Computed values

At the SevenNet-l3i5 (machine-learned potential) level, Mn2Pt2SnSb (R3m) shows a formation enthalpy of -0.4 eV per atom.
At the revPBE level, cubic Ge5C3 (P-43m, #215) shows a highest Gamma-point phonon wavenumber of the calculated cell of 566.5 1/cm.
At the LDA level, a neutral vacancy (site 2 of 2) in graphite (C) (P63/mmc, #194) (48-atom host supercell) (remark: doubtful) shows a M_tot per cell of 0.208 μB and a highest spin moment of any atom of 0.015 μB.
According to r2SCAN, a (010) film of YScInN3 (slab thickness of about 7 Å, surface indexed in the ordered cell) has an ionisation energy of 4.0 eV.
According to PBE, a neutral missing aluminum atom in a sheet of AlN (32-atom host supercell) has a computed maximum bandgap in the neighbourhood of the Fermi energy of 1.762 eV and a computed E_gap (HOMO-LUMO) of 0.000 eV.
According to PET-OMat-S (machine-learned potential), a neutral missing germanium atom in rhombohedral CdZnSnGeO6 (R3, #146) (40-atom supercell, referenced to the pure elements) has a ΔEf of 9.1 eV.
At the PBEsol level, Bi2O2Te (I4/mmm) shows a formation enthalpy of -0.9 eV per atom.
According to PBE+D3(BJ), sulfur-site chlorine in trigonal Be3CS (P3m1, #156) (16.7% Cl-doped, at a (0001) biaxial strain of -1.2% (ordered structure's axes)) has a computed E_gap (HOMO-LUMO) of 0.000 eV.
At the PBEsol level, a (110) slab of rocksalt LuS (d_slab = 9.4 Å) shows a vacuum work function of 3.2 eV.
According to LDA, a (11-20) slab of hexagonal PbGe2C (P-6m2, #187) (d_slab = 7.9 Å) has a vacuum work function of 4.2 eV.
At the r²SCAN+D3(BJ)-ATM level, molybdenum-site indium in orthorhombic MoReS2Te2 (Imm2, #44) (site fraction 1/4) (remark: doubtful: it includes the strain energy of another functional's geometry) shows a substitution energy E_sub of 1.8 eV.
According to PBEsol, TiNiSi (F-43m) (remark: doubtful) has an average high-frequency dielectric constant of 21.30 and an orientationally averaged refractive index in the long-wavelength limit of 4.615.